First-principles data

crystal; space group; case; theory; remark; result
β-gallium(III) oxide; -; S substitutional on O (S_O), charge +2, on the O site with 3 Ga at 1.84 to 1.94 Å; r²SCAN; such values missed their lab check, which had only other elements; "initial-state Ga 2p binding-energy shift from the perfect crystal (one atom 2.2 Å from the defect's centre) 1.17 eV; initial-state Ga 2p binding-energy shift from the perfect crystal (one atom 2.4 Å from the defect's centre) 0.92 eV; initial-state Ga 2p binding-energy shift from the perfect crystal (one atom 2.7 Å from the defect's centre) 1.11 eV; initial-state Ga 2p binding-energy shift from the perfect crystal (one atom 2.9 Å from the defect's centre) 1.08 eV; initial-state Ga 2p binding-energy shift from the perfect crystal (one atom 3.1 Å from the defect's centre, the lower in value of 2 sorts there) 0.68 eV; initial-state Ga 2p binding-energy shift from the perfect crystal (one atom 3.1 Å from the defect's centre, the higher in value of 2 sorts there) 1.05 eV"
wurtzite GaN; P63mc; O on N's site next to interstitial H, charge 0; r²SCAN; such values missed their lab check, which had only other elements; "initial-state Ga 2p binding-energy shift from the perfect crystal (mean over 2 atoms 1.6 Å from the defect's centre) 0.12 eV; initial-state Ga 2p binding-energy shift from the perfect crystal (mean over 2 atoms 2.7 Å from the defect's centre) 0.25 eV; initial-state Ga 2p binding-energy shift from the perfect crystal (one atom 2.8 Å from the defect's centre) 0.03 eV; initial-state Ga 2p binding-energy shift from the perfect crystal (one atom 2.9 Å from the defect's centre) -0.14 eV; initial-state Ga 2p binding-energy shift from the perfect crystal (mean over 2 atoms 3.8 Å from the defect's centre) -0.01 eV"